r2SCAN+rVV10 run on Hf₀.₄₅Ti₀.₂₈La₀.₂₇O₁.₈₆ glass (remark: a learned potential made the glass) finished: mass density = 7.084 g/cm³, elastic modulus (E) = 113 GPa, cation coordination number (mean) = 6.33, average bond length = 2.189 Å, formation energy = -3.66 eV per atom
r2SCAN+rVV10 run on amorphous As47Te37Se16 (remark: a learned potential made the glass) finished: mass density = 5.111 g/cm³, elastic modulus (E) = 18.7 GPa, mean coordination = 2.50, average bond length = 2.572 Å, formation energy = 0.0775 eV per atom
a learned potential run on Se₀.₄₃Ge₀.₄Sb₀.₁Si₀.₀₇ glass finished: mass density = 4.594 g/cm³, atomic density (N) = 35.86 atoms/nm³, mean coordination number ⟨r⟩ = 3.107
r2SCAN+rVV10 run on Te₀.₇₆Ga₀.₁₈As₀.₀₆ glass (remark: a learned potential made the glass) finished: mass density = 5.493 g/cm³, elastic modulus (E) = 21.3 GPa, mean coordination = 2.70, average bond length = 2.715 Å, formation energy = -0.0717 eV per atom
r2SCAN+rVV10 run on amorphous Hf31Nb27Y22Zr20 oxide (remark: a learned potential made the glass) finished: mass density = 6.402 g/cm³, elastic modulus (E) = 122 GPa, cation coordination number (mean) = 6.40, average bond length = 2.134 Å, formation energy = -3.50 eV per atom
DFT (r2SCAN) run on Fe₀.₅₅B₀.₃₁W₀.₁₄ glass (remark: a learned potential made the glass) finished: mass density = 9.538 g/cm³, mean coordination = 11.6, average bond length = 2.452 Å, formation energy = 0.0585 eV per atom
DFT (r2SCAN) run on Ni₀.₈₁Zr₀.₁₉ glass (remark: a learned potential made the glass) finished: mass density = 8.580 g/cm³, mean coordination = 12.1, average bond length = 2.591 Å, formation energy = -0.207 eV per atom
DFT (r2SCAN) run on Mo₀.₇₅Cu₀.₁₅Hf₀.₁ glass (remark: a learned potential made the glass) finished: mass density = 10.32 g/cm³, mean coordination = 12.7, average bond length = 2.865 Å, formation energy = 0.280 eV per atom
r2SCAN+rVV10 run on Te₀.₇₃Si₀.₂₇ glass (remark: a learned potential made the glass) finished: mass density = 4.573 g/cm³, elastic modulus (E) = 15.6 GPa, mean coordination = 2.58, average bond length = 2.579 Å, formation energy = 0.0317 eV per atom
DFT (r2SCAN) run on Zr-Ti glass (20 at.% Ti, balance Zr) (remark: a learned potential made the glass) finished: mass density = 6.199 g/cm³, mean coordination = 12.2, average bond length = 3.150 Å, formation energy = 0.135 eV per atom
r2SCAN+rVV10 run on In₀.₆₂Zn₀.₃Ge₀.₀₈O₁.₃₉ glass (remark: a learned potential made the glass) finished: mass density = 6.385 g/cm³, elastic modulus (E) = 108 GPa, cation coordination number (mean) = 5.13, average bond length = 2.091 Å, formation energy = -1.72 eV per atom
r2SCAN+rVV10 run on amorphous Si71Na29 oxide (remark: a learned potential made the glass) finished: mass density = 2.311 g/cm³, elastic modulus (E) = 54.6 GPa, cation coordination number (mean) = 4.29, average bond length = 1.894 Å, formation energy = -2.84 eV per atom
r2SCAN+rVV10 run on Ta₀.₆Zn₀.₄O₁.₉ glass (remark: a learned potential made the glass) finished: mass density = 7.260 g/cm³, elastic modulus (E) = 95.1 GPa, cation coordination number (mean) = 5.21, average bond length = 1.977 Å, formation energy = -2.63 eV per atom
DFT (r2SCAN) run on Fe₀.₆₆B₀.₂₄P₀.₁ glass (remark: a learned potential made the glass) finished: mass density = 6.898 g/cm³, mean coordination = 11.7, average bond length = 2.424 Å, formation energy = -0.0632 eV per atom
r2SCAN+rVV10 run on Te₀.₅₃As₀.₃₅S₀.₁₂ glass (remark: a learned potential made the glass) finished: mass density = 5.071 g/cm³, elastic modulus (E) = 18.2 GPa, mean coordination = 2.41, average bond length = 2.605 Å, formation energy = 0.0852 eV per atom
r2SCAN+rVV10 run on As₀.₄₈Se₀.₃₅Ga₀.₁₇ glass (remark: a learned potential made the glass) finished: mass density = 4.706 g/cm³, elastic modulus (E) = 27.4 GPa, mean coordination = 2.99, average bond length = 2.459 Å, formation energy = -0.182 eV per atom
r2SCAN+rVV10 run on Ta₀.₆₂Hf₀.₂Ti₀.₁₈O₂.₃₁ glass (remark: a learned potential made the glass) finished: mass density = 7.437 g/cm³, elastic modulus (E) = 101 GPa, cation coordination number (mean) = 5.84, average bond length = 1.995 Å, formation energy = -3.19 eV per atom
r2SCAN+rVV10 run on amorphous Si70Ba30 oxide (remark: a learned potential made the glass) finished: mass density = 3.481 g/cm³, elastic modulus (E) = 53.8 GPa, cation coordination number (mean) = 5.04, average bond length = 2.157 Å, formation energy = -3.11 eV per atom
r2SCAN+rVV10 run on Sn₀.₅₂In₀.₂W₀.₁₈Zn₀.₁O₁.₉₈ glass (remark: a learned potential made the glass) finished: mass density = 6.552 g/cm³, elastic modulus (E) = 91.3 GPa, cation coordination number (mean) = 5.54, average bond length = 2.040 Å, formation energy = -1.84 eV per atom
r2SCAN+rVV10 run on La₀.₆₅Al₀.₃₅Ox glass (remark: a learned potential made the glass) finished: mass density = 5.393 g/cm³, elastic modulus (E) = 87.4 GPa, cation coordination number (mean) = 5.86, average bond length = 2.311 Å, formation energy = -3.56 eV per atom
r2SCAN+rVV10 run on In₀.₅₇Ga₀.₃₃Si₀.₁O₁.₅₅ glass (remark: a learned potential made the glass) finished: mass density = 5.915 g/cm³, elastic modulus (E) = 105 GPa, cation coordination number (mean) = 5.06, average bond length = 2.031 Å, formation energy = -1.99 eV per atom
r2SCAN+rVV10 run on Se-As glass (10 at.% As, balance Se) (remark: a learned potential made the glass) finished: mass density = 4.225 g/cm³, elastic modulus (E) = 12.4 GPa, mean coordination = 2.10, average bond length = 2.377 Å, formation energy = 0.0618 eV per atom
r2SCAN+rVV10 run on amorphous Si46Ba22Al16Zr16 oxide (remark: a learned potential made the glass) finished: mass density = 3.693 g/cm³, elastic modulus (E) = 65.3 GPa, cation coordination number (mean) = 5.14, average bond length = 2.136 Å, formation energy = -3.23 eV per atom
r2SCAN+rVV10 run on Al₀.₃₆Hf₀.₃₆Si₀.₂₈O₁.₈₂ glass (remark: a learned potential made the glass) finished: mass density = 5.398 g/cm³, elastic modulus (E) = 122 GPa, cation coordination number (mean) = 5.03, average bond length = 1.903 Å, formation energy = -3.31 eV per atom
r2SCAN+rVV10 run on Se₀.₇₆Sb₀.₁₁In₀.₀₇Te₀.₀₆ glass (remark: a learned potential made the glass) finished: mass density = 4.897 g/cm³, elastic modulus (E) = 18.6 GPa, average bond length = 2.568 Å, formation energy = -0.0854 eV per atom
DFT (r2SCAN) run on Co₀.₈₃Ta₀.₁₇ glass (remark: a learned potential made the glass) finished: mass density = 11.01 g/cm³, mean coordination = 12.5, average bond length = 2.573 Å, formation energy = 0.0643 eV per atom
r2SCAN+rVV10 run on Se₀.₃₃Te₀.₂₈Ge₀.₂Sb₀.₁₉ glass (remark: a learned potential made the glass) finished: mass density = 5.157 g/cm³, elastic modulus (E) = 19.6 GPa, mean coordination = 2.66, average bond length = 2.620 Å, formation energy = -0.0891 eV per atom
r2SCAN+rVV10 run on Si₀.₃₇Ge₀.₃₃Te₀.₃ glass (remark: a learned potential made the glass) finished: mass density = 4.459 g/cm³, elastic modulus (E) = 50.5 GPa, mean coordination = 3.40, average bond length = 2.493 Å, formation energy = 0.114 eV per atom
DFT (r2SCAN) run on Co-Y glass (10 at.% Y, balance Co) (remark: a learned potential made the glass) finished: mass density = 8.106 g/cm³, average bond length = 2.610 Å, formation energy = 0.0528 eV per atom
r2SCAN+rVV10 run on Te₀.₄₁Ga₀.₂₇Ge₀.₁₆Se₀.₁₆ glass (remark: a learned potential made the glass) finished: mass density = 5.153 g/cm³, elastic modulus (E) = 28.7 GPa, mean coordination = 3.12, average bond length = 2.619 Å, formation energy = -0.251 eV per atom
r2SCAN+rVV10 run on hafnium magnesium oxynitride glass (Hf₀.₈₄Mg₀.₁₆O₁.₃₁₅N₀.₃₅) (remark: a learned potential made the glass) finished: mass density = 8.946 g/cm³, elastic modulus (E) = 149 GPa, cation coordination number (mean) = 5.87, average bond length = 2.105 Å, formation energy = -3.18 eV per atom
a learned potential run on silicon aluminum yttrium oxynitride glass (Si₀.₅₃Al₀.₂₉Y₀.₁₈O₁.₆₁₁N₀.₁₀₃) finished: mass density = 2.996 g/cm³, atomic density (N) = 74.29 atoms/nm³, mean coordination number (CN) of cations = 4.509